Calculated properties

Compound; Symmetry; System; Method; Remark; Result; measured
amorphous phase of In-Ga-Zn-O with 1:3:6 cation stoichiometry; -; "O atom (neighbours Ga at 1.89 Å (which has 3 O), Zn at 1.96 Å (4 O), Zn at 2.10 Å (4 O), In at 2.20 Å (5 O); H at 2.17 Å; 1.71 Å from the defect) at an O vacancy holding one H (charge 0; as H on metal; the missing O was bonded to 1 In, 2 Ga and 1 Zn; nearest metals Zn at 1.7 Å, Ga at 1.9 Å, Ga at 2.3 Å, In at 2.7 Å and Ga at 3.2 Å)"; HSE06 on r²SCAN geometries; "not checked against measurements; a learned potential made the glass; it may ionize in a larger cell; this form is never the stable one in HSE06"; "one-third of the trace of the ¹⁷O hyperfine tensor -85.0 MHz; principal ¹⁷O hyperfine coupling constant of smallest magnitude -71.0 MHz; ¹⁷O hyperfine principal value (intermediate in magnitude) -72.0 MHz; largest-magnitude principal value of the ¹⁷O hyperfine tensor -111 MHz"; -
amorphous phase of In-Ga-Zn-O with 1:1:2 cation stoichiometry; -; "O atom (bonded to 2 In and 2 Zn; 3.13 Å from the defect) at an O vacancy (charge 0; the missing O was bonded to 1 Ga and 3 Zn; nearest metals Ga at 1.4 Å, Zn at 1.7 Å, Zn at 1.7 Å, Zn at 2.3 Å and Zn at 3.3 Å)"; r²SCAN; "not checked against measurements; a learned potential made the glass; with the core hole its sign may differ"; "initial-state O 1s core-level shift (CLS) from the mean O binding energy in the defect-free film 0.03 eV; defect-induced initial-state shift in the O 1s binding energy of the same atom -0.05 eV"; -
HfZrO4; Pc; La on Hf's site next to a vacancy of O, polar orthorhombic phase, Hf and Zr in alternate (001) planes, charge 0, spin 1/2, on the O site with 2 Hf and 1 Zr at a mean 2.11 Å, about C1 symmetry, nucleus: Hf with 6 O at 2.03 to 2.22 Å, 3.6 Å from the atom with the most spin; HSE; the isotropic part lacks core polarization; "A_iso(¹⁷⁷Hf) 53.8 MHz; ¹⁷⁷Hf dipolar HFC A_dip (A∥ = A_iso + 2A_dip) 8.19 MHz"; -
grain-boundary diffusion of Ti in the Σ9 (114)[1-10] symmetric tilt boundary of bcc Mo; -; -; r²SCAN; this method missed its lab check; "activation enthalpy of diffusion in the [1-10] direction, including any defect formation enthalpy 2.70 eV; activation enthalpy of diffusion in the [22-1] direction, including any defect formation enthalpy 3.06 eV; minimum activation energy over directions, referenced to bulk diffusion -1.86 eV; Q_gb,min − Q_bulk + E_seg -2.12 eV"; -
intermetallic Al3Sc; #221; one extra Sc atom, occupying an Al site after displacing its Al atom; PBEsol + dilute-defect thermodynamics; "not checked against measurements; may not be converged with the cell's size"; effective E_f of the defect in stoichiometric material at low T 4.54 eV; -
polar orthorhombic HfO2; #29; (Si(Hf)–V(O)) defect complex, charge -1, spin 1/2, on the O site with 3 Hf at a mean 2.10 Å, about C1 symmetry, nucleus: O with 1 Si at 1.74 Å and 2 Hf at 2.07 to 2.20 Å, 1.74 Å from the atom with the most spin; r²SCAN on HSE06 geometries; the electron may be partly the host's own; "C_Q(¹⁷O) -3.58 MHz; site spin magnetisation (Voronoi-cell integration) 0.040 electrons"; -
α-cristobalite SiO2(101) with 4.9 single silanols per nm²; -; "reaction O-As(OEt)2* + Sb(SiMe3)3 → O-As(OEt)(Sb(SiMe3)2)* + SiMe3(OEt) (ligand swap with a co-reactant; following O-H* + As(OEt)3 → O-As(OEt)2* + EtOH; the grafted As is bonded to one O of the surface), 1.63 nm² cell"; r²SCAN+rVV10; not checked against measurements; "activation energy with respect to the adsorbed reactant 1.60 eV; energy of the transition state above the separated reactants 0.78 eV; reverse activation energy from the adsorbed products 2.02 eV; overall barrier height, largest energy difference between any state and a later, higher one, counting desorption 1.60 eV"; -
CHC(O)CC(O)O adsorbed on Ir(100); -; -; rev-vdW-DF2; -; "smallest bond length between C of the adsorbate and Ir of the surface 2.08 angstrom; smallest bond length between O of the adsorbate and Ir of the surface 2.10 angstrom; d(C–H) in the adsorbate 1.10 angstrom; length of the longest C-C bond within the adsorbed species 1.53 angstrom; maximum C–O bond distance in the adsorbate 1.45 angstrom"; -
OH-terminated α-Al2O3(0001) with 15.3 bridging OH nm⁻²; -; band of the O-H stretch of weakly hydrogen-bonded OH bonded to two Al (one mode per cell) at the reacting site after the step O-H* + SiPh(OMe)3 → O-SiPh(OMe)2* + MeOH, 1.4 nm² per periodic cell; r²SCAN+rVV10; "not checked against measurements; the product may have lower forms"; IR band intensity per simulation cell (electric field along the surface normal) 110 km/mol; -
baddeleyite (ZrO2); -; point defect Zr(i), total magnetic moment 0 μB for q = 0 and 1 μB for q = -1, metastable configuration at q = 0; HSE06 + one-dimensional multiphonon theory; "the carrier changes its orbital on the way; one vibration describes it poorly; from an extrapolated curve; such values missed their lab check badly, and real capture can be far faster"; "electron capture cross-section σ_n at 300 K via direct multiphonon emission, defect charge q = 0 before capture 4.9e-16 cm²; electron capture cross-section σ_n at 150 K via direct multiphonon emission, defect charge q = 0 before capture 2.7e-17 cm²; electron capture cross-section σ_n at 450 K via direct multiphonon emission, defect charge q = 0 before capture 1.3e-15 cm²; direct multiphonon electron capture coefficient at 300 K for the defect in charge state 0 3.3e-09 cm³/s; E_σ for electron capture near 300 K, initial charge state q = 0 0.08 eV"; -
diamond (C); -; point defect O(C), overall spin moment 0 μB when the defect charge is 0, 1 μB when it is -1; r²SCAN; "the spin is unsure; may be a broken-symmetry spin state; this method missed its lab check"; "(-1/0) CTL above the VBM 3.56 eV; (-1/0) CTL below the CBM 0.80 eV"; C60 (Fm-3m): defect level below the conduction band 0.3 eV (film, for O, acceptor-like recombination centre)
one Si atom on free-standing graphene with a 21.8° tilt boundary of pentagons and heptagons; -; -; r²SCAN+rVV10; "r2SCAN+rVV10 missed the one such barrier measured; bonds of the sheet break open"; "transition-state energy for permeation relative to the free atom 2.43 eV; transmission transition-state energy referenced to the adsorbed atom on the undefected layer 3.00 eV"; -
bcc Fe; Im-3m; Pt on Fe's site; RPBE; this method missed its lab check; "trace of the relaxation volume tensor 9.5 Å3; formation energy sensitivity to equibiaxial tensile strain in the (110) plane, ∂E_form/∂ε -117 meV/%; strain derivative of the defect formation energy under uniaxial tension along [100] -31 meV/%"; -
decomposition of surface-bound Al(CH2CHCH2)Cl to surface-bound AlCl and CH2CHCH2 on aluminum-terminated NiAl(100); -; -; rev-vdW-DF2; "this method missed its lab check; the saddle has no imaginary mode on a rigid slab; the barrier may be too low, as DFT didn't follow the whole path"; activation energy from the adsorbed reactant 0.21 eV; -
amorphous Hf0.5Zr0.5O2 on amorphous SiO2; -; "Hf atom (bonded to 6 O at 2.02 to 2.22 Å and 1 H at 2.20 Å; bonded to the added H; 3.4 Å into the amorphous Hf0.5Zr0.5O2 from the interface) at interstitial H (charge -2; spin moment 1 μB; 4.5 Å into the amorphous Hf0.5Zr0.5O2 from the interface) in a stack"; HSE06 ΔSCF; "atoms' shifts narrowly missed their lab check; one small model of the interface; the mean of any spin-split line; includes a wider rearrangement of the stack; includes a move of the unpaired electrons, which photoemission may not show; the frozen core made Hf's shifts 21% too large in test molecules"; ΔE_B(Hf 4f) relative to the same atom in the defect-free system -0.91 eV; -
amorphous In-Zn oxide (In:Zn = 1:2); -; "Zn atom (with a share of the trapped electrons; neighbours O at 1.97, 2.01 and 2.43 Å; nearest metal Zn at 2.43 Å; 1.48 Å from the defect) at an O vacancy (charge 0; the missing O was bonded to 1 In and 3 Zn; nearest metals Zn at 1.5 Å, Zn at 1.7 Å, Zn at 1.8 Å, In at 2.8 Å and In at 2.9 Å)"; LAK on r²SCAN geometries; "such values missed their lab check; a learned potential made the glass"; "nuclear quadrupole coupling constant C_Q of ⁶⁷Zn 31.3 MHz; asymmetry parameter of the nuclear quadrupole interaction 0.72"; -